{"compound": "β-Si3N4(0001) surface with 6.0 NH2/nm² and 6.0 NH/nm²", "system": "reaction Al-N-H* + SiH2I2 → Al-N-SiH2I* + HI (next cycle's ligand exchange; following N-H* + AlMe3 → N-AlMe2* + CH4 and then N-AlMe2* + NH3 → N-AlMe(NH2)* + CH4 and then N-AlMe(NH2)* + NH3 → N-Al(NH2)2* + CH4; the grafted Al is bonded to one N and two NH2 of the surface), slab area 1.50 nm² per cell", "method": "r2SCAN+rVV10", "Δμ_z per cell (z outward, surface after the step minus surface before, any gaseous product removed) [e Å]": -0.53}
{"compound": "(111) face of silicon with all top-layer atoms singly terminated by OH", "system": "etch step (*Si)3Si(OH) + HCl(g) → (*Si)2SiCl(OH) + *SiH (HCl breaking the Si-Si back bond), supercell cross-section 1.15 nm²", "method": "r2SCAN+rVV10", "outward dipole moment of the cell with the products adsorbed, relative to the unreacted surface [e Å]": -0.14}
{"compound": "amorphous InGaZnO4 with 6.9 OH per nm²", "system": "reaction O-H* + ZrCl4 → O-ZrCl3* + HCl (first ligand exchange), 1.16 nm² cell", "method": "r2SCAN+rVV10", "remark": "one patch of a glass that a learned potential made; other bonds change too", "transition-state shift in the cell's outward dipole with respect to the surface before the reaction step [e Å]": -0.76, "slab HOMO energy vs. vacuum after reaction (any gas-phase product removed) [eV]": -7.10, "slab ε_LUMO referenced to the vacuum level (after the step, any evolved gas removed) [eV]": -4.89, "Δμ_z per cell (z outward, surface after the step minus surface before, any gaseous product removed) [e Å]": -0.59}
{"compound": "(101) surface of α-cristobalite SiO2 with a single-silanol density of 4.9 nm⁻²", "system": "etch step (*NH)SiF3 + HCl(g) → *NH2 + SiClF3(g) (HCl breaking the last Si-N back bond), supercell cross-section 1.63 nm²", "method": "r2SCAN+rVV10", "remark": "the reference surface relaxed to a lower form", "outward surface dipole change per cell from before to after the step, with any gas-phase product removed [e Å]": 0.20}
{"compound": "(110)-oriented AlAs surface, otherwise free of adsorbates", "system": "reaction AsH3(g) + Cl* → AsH2* + HCl(g) (exchange with a surface group; the molecule's H atom bonds to the surface group's Cl atom, and the rest of the molecule stays on the surface) at a surface Al atom, an adjacent arsenic terminated by hydrogen, lateral cell area 1.36 nm²", "method": "r2SCAN+rVV10", "remark": "the saddle may be that of another motion", "transition-state shift in the cell's outward dipole with respect to the surface before the reaction step [e Å]": 0.33}
{"compound": "(111) surface of germanium with every outermost atom terminated by a single hydrogen atom", "system": "etch step (*Ge)GeH2Cl → *GeCl + GeH2(g) (GeH2 leaving), supercell cross-section 1.25 nm²", "method": "r2SCAN+rVV10", "outward surface dipole change per cell from before to after the step, with any gas-phase product removed [e Å]": -0.04}
{"compound": "hydroxylated monoclinic ZrO2(-111), with 4.5 bridging OH per nm²", "system": "reaction O-H* + HfCp(NMe2)3 → O-Hf(C5H5)(NMe2)2* + HNMe2 (first ligand exchange), 1.33 nm² cell", "method": "r2SCAN+rVV10", "Δμ_z per cell (z outward, surface after the step minus surface before, any gaseous product removed) [e Å]": 0.02}
{"compound": "pristine rutile SnO2(110)", "system": "etch step *SnF + HF(g) → *SnF-F + H (on 1 O) (HF splitting its H-F bond; once the site has reacted with 1 HF), supercell cross-section 1.29 nm²", "method": "r2SCAN+rVV10", "remark": "sensitive to the slab's thickness", "outward dipole moment of the cell with the products adsorbed, relative to the unreacted surface [e Å]": 0.04}
{"compound": "(10-10)-oriented AlN surface, otherwise free of adsorbates", "system": "reaction Cl* + H* → HCl(g) (recombinative desorption) at two top atoms that face each other across a trough (Al-Cl and N-H), slab area 1.23 nm² per cell", "method": "r2SCAN+rVV10", "Δμ_z per cell (z outward, surface after the step minus surface before, any gaseous product removed) [e Å]": 0.27}
{"compound": "hydroxylated α-Al2O3(0001), with 15.3 bridging OH per nm²", "system": "reaction O-H* + SiMe4 → O-SiMe3* + CH4 (first ligand exchange), 1.37 nm² cell", "method": "r2SCAN+rVV10", "Δμ_z per cell (z outward, surface after the step minus surface before, any gaseous product removed) [e Å]": 0.00}